{"compound": "Ni₄CoMn", "space_group": "Pmm2, #25", "system": "at 5 GPa", "method": "DFT (r2SCAN)", "longest distance from Mn to its first shell of neighbours [Å]": 2.541, "change in volume [%]": -2.504}
{"compound": "AlMn₃V₂", "space_group": "Cmmm, #65", "method": "DFT (r2SCAN)", "remark": "doubtful", "longest distance from Mn to its first shell of neighbours [Å]": 3.035}